First-principles data

| compound | space group | case | theory | result |
|---|---|---|---|---|
| EuLaPd2Sb2 | P-3m1, No. 164 | - | HISS | lowest optical-branch frequency at the BZ center (negative for an imaginary mode) 54.22 cm⁻¹ |
| B2PSb | C2/m, No. 12 | - | HSE12s | lowest optical-branch frequency at the BZ center (negative for an imaginary mode) -229.4 cm⁻¹ |
| Sc4La3GaO12 | P-1, No. 2 | - | MACE-MPA-0 (machine-learned potential) | lowest optical-branch frequency at the BZ center (negative for an imaginary mode) -95.78 cm⁻¹ |
| In2AlP3 | Cm, No. 8 | - | GGA-PBEsol | lowest optical-branch frequency at the BZ center (negative for an imaginary mode) 34.97 cm⁻¹ |
| Hf2PtTe6 | P-3m1, No. 164 | - | optB88-vdW | lowest optical-branch frequency at the BZ center (negative for an imaginary mode) 20.94 cm⁻¹ |
| In3AlAs2Sb2 | Pmm2, No. 25 | - | r²SCAN | lowest optical-branch frequency at the BZ center (negative for an imaginary mode) 37.88 cm⁻¹ |
| NaLiCdO2 | C2/m, No. 12 | - | MACE-MPA-0 (machine-learned potential) | lowest optical-branch frequency at the BZ center (negative for an imaginary mode) 56.14 cm⁻¹ |
| BaSeO3 | P21/m, No. 11 | - | r²SCAN | lowest optical-branch frequency at the BZ center (negative for an imaginary mode) 69.87 cm⁻¹; average κ_L at 300 K 2.085 W/mK; average lattice thermal conductivity of the isotopically pure crystal at 300 K 2.102 W/mK |
| Rb2H2S | I4/mmm, No. 139 | - | PET-OMAD-S (machine-learned potential) | lowest optical-branch frequency at the BZ center (negative for an imaginary mode) -217.1 cm⁻¹ |
| Sn5Ge4Si3 | P3m1, No. 156 | - | GFN1-xTB (tight binding) | lowest optical-branch frequency at the BZ center (negative for an imaginary mode) 15.34 cm⁻¹ |
| PbSc2GeO6 | R3, No. 146 | on the lattice of PbSc2SnO6 | GGA-PBEsol | lowest optical-branch frequency at the BZ center (negative for an imaginary mode) 55.52 cm⁻¹ |
| Cd2Si2AsP3 | C2, No. 5 | - | PET-MAD-S 1.6 (machine-learned potential) | lowest optical-branch frequency at the BZ center (negative for an imaginary mode) 63.60 cm⁻¹ |
| Ga5PAs3Sb | R3m | +2.25% uniaxial strain along [11-20] | GGA-PBEsol | lowest optical-branch frequency at the BZ center (negative for an imaginary mode) 37.41 cm⁻¹ |
| YScCu2Ga2 | P-3m1, No. 164 | at 3 GPa | PET-OMAD-S (machine-learned potential) | lowest optical-branch frequency at the BZ center (negative for an imaginary mode) 71.07 cm⁻¹ |
| W2GaC | P63/mmc, No. 194 | at 6 GPa | MACE-MPA-0 (machine-learned potential) | lowest optical-branch frequency at the BZ center (negative for an imaginary mode) 58.26 cm⁻¹ |
| CoNi2Ga3 | P4/mmm | at 2 GPa | HSE | lowest optical-branch frequency at the BZ center (negative for an imaginary mode) 107.8 cm⁻¹ |